Calculated properties

compound; case; functional; remark; diffuseness 1 - p of electron scattering (share of drift momentum lost, 0 if specular); added resistivity times thickness per surface of a thick film (averaged over current directions) [μΩ cm nm]; added resistivity times thickness per surface of a thick film (current along [01-1]) [μΩ cm nm]; added resistivity times thickness per surface of a thick film (current along [2-3-3]) [μΩ cm nm]; diffuseness 1 - p of electron scattering (share of drift momentum lost, 0 if specular) (before relaxation); added resistivity times thickness per surface of a thick film (if it were fully diffuse) [μΩ cm nm]
fcc Ir(311) with a flat, clean surface; primitive surface cell; LAK + Boltzmann transport; the same calculation in r2SCAN missed its lab check; 0.705; 5.20; 3.54; 6.86; 0.703; 7.37